First-principles data

According to r2SCAN molecular dynamics, the recoil ejection of AlF from the surface of non-crystalline Al₂O₃ with F, in reconstructed form (AlF incl. shared ligands, outward surface-normal kick, 3 Al-O, 1 F-Al surface bonds, Al 2.74 Å below the top atom, 1.11 nm² cell, 0 K) (remark: not checked against measurements; a weaker kick sends it skimming sideways, and might free it in the end; a learned potential made the glass; the threshold for a recoil of one of its atoms alone could be quite different) has a threshold energy for recoil ejection of Al in the form of AlFO of 19.9 eV.
According to PBEsol on HSE06 geometries, H at an interstitial site next to an Y atom occupying a Ge lattice site in α-quartz GeO₂ (charge +1, spin 1/2, about C1 symmetry, nucleus: O with 1 Ge at 1.79 Å and 1 Y at 3.03 Å, with the most spin) (remark: a lower, rearranged state exists) has an a_iso(¹⁷O) of -18.7 MHz, a ¹⁷O anisotropic hfi parameter (A∥ − a)/2 of -117 MHz, an eQV_zz/h at the ¹⁷O nucleus of -11.5 MHz and an integrated spin magnetization in the atom's Voronoi volume of 0.816 electrons.
According to HSE06 hybrid DFT, Al substituting for In close to the interface between amorphous Al₂O₃ and bixbyite In₂O₃(001) (6.6 Å from interface 1, on the bixbyite In₂O₃ side) (remark: one site in one model; a metastable level; involves a charge at which the stack's own anions bond to each other; this method missed its lab check) has an ε(+2/+1) above E_V of bixbyite In₂O₃ of 1.40 eV.
According to r2SCAN meta-GGA, TiSi₂ (titanium silicide) (Cmcm) (C49, axes ordered a < c < b, (010)[001] shear, other stress components relaxed) has a lowest phonon frequency on a small supercell's q-grid at shear strain γ = 17.5% (zone-center acoustic modes omitted, negative for an unstable mode) of 0.85 THz.
According to HSE06 + one-dimensional multiphonon theory, N at an interstitial site next to substitutional Sn in Si (M_tot = 0 μ_B at q = +1, M_tot = 1 μ_B at q = 0) (remark: from an extrapolated curve; other routes probably dominate; such values missed their lab check badly, and real capture can be far faster) has a σ_n (direct multiphonon, 300 K, q = +1) of 1.6e-18 cm², a σ_n (direct multiphonon, 150 K, q = +1) of 2.6e-20 cm², a σ_n (direct multiphonon, 450 K, q = +1) of 2.1e-17 cm², a direct multiphonon electron capture coefficient at room temperature for the defect in charge state +1 of 3.3e-11 cm³/s and a local Arrhenius activation energy of the electron-capture cross-section σ_n at about 300 K, trap charge +1 before capture of 0.17 eV.
At the HSE06 ΔSCF on r2SCAN geometries level, substitutional Si next to substitutional Be in diamond (C) (charge 0, atom: C with 3 C at 1.52 to 1.54 Å and 1 Si at 1.80 Å, 1.8 Å from the defect) (remark: such values missed their lab check; one k-point can split like atoms by about 0.3 eV) shows a C 1s XPS chemical shift relative to the defect-free host of -1.39 eV.
At the r2SCAN meta-GGA level, the Ge_Si–C_Ni pair with C off-center in NiSi (nickel silicide) (Pnma) (MnP structure type, 96-site cell, separated by 3.41 Å (3.93 Å between the unrelaxed lattice sites), 1 common host neighbour(s), C with 4 Si and 1 Ni neighbours) shows a change in relaxation volume upon pair formation of 0.0 Å³, a greatest distance moved by a host atom of 0.65 angstrom, a partial charge on germanium from Bader analysis of 0.24 e, a minimum Ge-Ni distance of 2.31 angstrom, an offset Δr(Ge) from the lattice site of 0.05 angstrom and a partial charge on carbon from Bader analysis of -2.53 e.
At the ωB97M-V/SMD//B3LYP-D4 level, the aqueous cleavage of the Al-N bond of Al(NH2)2(NH3)-NHAl(NH2)2(NH3) (a cluster model of AlN) by acid hydrolysis with H3O⁺ (3 further explicit waters, etchant at 1 mol/L, hydrolysis) (remark: this method missed its lab check; includes the metal's uptake of water; the metal may hold too few waters; forms with a further bridge, which can be much lower, were left out) shows an electronic energy of the reactant complex relative to the isolated reactants of -478.1 kJ/mol, an electronic energy of the Al–N bond-breaking TS with respect to the isolated reactants of -417.3 kJ/mol and an electronic energy of the post-reaction complex with respect to the separated reactants of -471.1 kJ/mol.
According to optB88-vdW//rev-vdW-DF2, Nb(CH₃)₃Cl₂* ⟶ Nb(CH₃)₃Cl* + Cl* on a 7.8 nm⁻² Cl-precovered, Si-terminated NbSi₂(10-12) surface (simulation cell of 1.53 nm² in the surface plane) (remark: the same calculation in rev-vdW-DF2 missed its lab check on clean surfaces' barriers; the surface itself rearranges; an adsorbed state may be short-lived; the layer has a lower arrangement that the search missed; the layer rearranges into a higher form than its reference, and a lower one may exist) has a transition-state energy relative to the adsorbed reactant of 3.57 eV.
According to RPBE, diffusion of the interstitial C along the Σ3 (112)[1-10] symmetric tilt grain boundary in fluorite CoSi2 (remark: not checked against measurements; some host atoms leave their sites in the lowest form; the defect's lowest form includes an antisite, and might come apart) has a defect formation energy at the boundary minus that of the same defect in bulk CoSi₂ of -0.75 eV.
At the rev-vdW-DF2 on r2SCAN+rVV10 geometries level, one S atom on free-standing monolayer 1H-MoS2 with O in place of one S of the upper face (remark: r2SCAN+rVV10 missed the one such barrier measured; bonds of the sheet break open; the guest pulls one of the sheet's atoms from its place; changing places with one of the sheet's atoms may be far easier; partly strain, at r2SCAN+rVV10's lattice constant) shows a transition-state energy for permeation relative to the free atom of 2.89 eV and an energy at the transition state for passing through, with respect to adsorption on the pristine sheet of 5.02 eV.
At the r2SCAN+rVV10 level, an unsupported 6-cation-layer ZrO₂ (001) slab cleaved from the monoclinic P21/c phase (2×1 cell, bare, doped with 2 N for O and 1 O vacancy per 54 Å² cell, dopants in the middle layers) (remark: not checked against measurements; the doped film is only metastable; the k-mesh can miss a band edge) shows an E_vac − E_VBM at the surface with the higher E_vac of 7.73 eV, an ionisation potential referenced to the lower of the two faces' vacuum levels of 7.58 eV, a χ (face with higher E_vac) of 4.27 eV, an EA (lower-vacuum-level face) of 4.12 eV and a calculated band gap E_g (counting any surface states) of 3.5 eV.